Simulation summary

With PBE, we obtain for GeSi3O8 (C2/m) (+1% biaxial strain in the (001) plane, other dimensions held) a mean electron mass of 0.40 m_e.
With WC, we obtain for RbCdBr3 (Pm-3m) a mean electron mass of 0.15 m_e.
With revPBE, we obtain for Ag2TaNbO6 (Amm2) a mean electron mass of 0.72 m_e.
Calculations on PbGeC2 (P-4m2) with PBE yield a mean electron mass of 0.06 m_e.
Calculations on BeHgZnTe3 (Cm) with PBEsol yield a mean electron mass of 0.09 m_e.
With PBEsol, we obtain for Sc2ZnSnO6 (P-6m2) a mean electron mass of 0.45 m_e.
With PBE, we obtain for Lu4AlNbO10 (Cc) (+1.5% biaxial strain in the (001) plane) a mean electron mass of 0.66 m_e.
With optB88-vdW, we obtain for ScPb2SbO6 (P4/mmm) (-3% uniaxial strain along [110]) a mean electron mass of 0.30 m_e.